1. zinc-blende InP, P_In–C_P pair, charge 0, spin 1/2, about Cs symmetry, nucleus: In with 4 P at 2.56 to 2.58 Å, 2.58 Å from the atom with the most spin: HSE06 hybrid DFT (remark: the isotropic part lacks core polarization) Fermi contact hyperfine parameter a of ¹¹⁵In 234 MHz, anisotropic ¹¹⁵In hyperfine interaction constant b (A∥ = a + 2b) 13.3 MHz
2. monoclinic Ga2O3, Zr_Ga–Li_Ga pair, charge +1, spin 1, on the Ga site with 4 O at a mean 1.84 Å and the Ga site with 6 O at a mean 2.00 Å, about C1 symmetry: HSE06 hybrid DFT integrated spin density summed over all Ga sites -0.04 electrons, integrated spin density summed over all Li sites 0.00 electrons, integrated spin density summed over all O sites 2.04 electrons, integrated spin density summed over all Zr sites 0.00 electrons
3. Y2O3 in non-crystalline form, one triplet O2 molecule, at one cell's bottleneck, centred 1.78 Å from the nearest atom of the undisturbed glass, closest contact O to O 2.12 Å, at the transition state: r2SCAN+rVV10 (remark: a learned potential made the glass; bonds of the glass change; the search can miss sites where the gas takes an electron or reacts; for the intact gas, which may also react with the glass; the gas reacts beyond the saddle; the gas is partly an ion, which semilocal DFT favours; some of the gas's spin passes to the glass; a lower path may be missing; the top is approximate, as no saddle converged) highest harmonic frequency of the guest (host atoms fixed) 950 cm-1, 2nd largest harmonic wavenumber of the guest species with the host immobilized 420 cm-1, 3rd highest harmonic vibrational wavenumber of the guest in the rigid glass 410 cm-1, 4th highest harmonic frequency of the guest (host atoms fixed) 310 cm-1, 5th highest harmonic frequency of the guest (host atoms fixed) 230 cm-1
4. H at an interstitial site near the interface between (1-100)-oriented 4H-SiC and its SiO2 overlayer, 5.6 Å into the amorphous SiO2 from interface 2, bonded to 1 O at charge +1, bonded to 1 O at charge -1: TASK (remark: one site in one model; includes a wider rearrangement of the stack; its rebonding leaves an atom further out short of a bond; involves a charge that breaks a bond of the interface's own; the H stays a proton, with its electrons on the stack's own atoms; not converged with the cell's size; its depth differs with its charge; the same calculation in HSE06 missed its lab check) U_eff = E(q+1) + E(q−1) − 2E(q) at q = 0 -3.18 eV
5. bare (110)-oriented W, band of the rock of CH2 bonded to C and S (mixed with the rock of CH3 bonded to C; one mode per cell) at the reacting site after the step EtSH → SEt* + H* (EtSH dissociates at a bond to H), 1.1 nm² cell: DFT (PBEsol) (remark: such values missed their lab check in r2SCAN+rVV10; the product may have lower forms) harmonic frequency 730 cm-1
6. amorphous Ga-Zn-O with Ga:Zn = 1:2, O atom (bonded to 4 Zn; 2.93 Å from the defect) at interstitial H (charge -1; as H on metal; nearest metals Zn at 1.6 Å, Zn at 1.6 Å, Ga at 3.0 Å, Zn at 3.5 Å and Zn at 3.6 Å): HSE06 on r2SCAN geometries (remark: such values missed their lab check; a learned potential made the glass; usually not the lowest form at this charge; includes a lasting rearrangement of the glass) C_Q (e²qQ/h) of ¹⁷O -1.57 MHz
7. hydroxylated m-HfO2(-111) (2.3 terminal OH and 2.3 μ-OH per nm²), those unreacted O-H bonds that were held in place (3 per cell) around the step O-H* + MoO2Cl2 → O-MoO2Cl* + HCl, 1.3 nm² cell: finite-field PBEsol (remark: not checked against measurements; each bond is taken as a local mode) integrated molar absorption coefficient summed over their IR stretching bands (before the step, field normal to the surface) 62 km/mol
8. (0001) surface of β-Si3N4 bearing 6.0 NH2 and 6.0 NH per square nanometer, band of the symmetric N-H stretch of weakly hydrogen-bonded NH2 bonded to Si (one mode per cell) at the reacting site after the step N-H* + Ru(EtCp)(dmpd) → N-Ru(EtCp)* + Hdmpd (dmpd = 2,4-dimethylpentadienyl), 1.5 nm² cell: DFT (PBEsol) (remark: such values missed their lab check in r2SCAN+rVV10; the product may have lower forms) harmonic frequency 3337 cm-1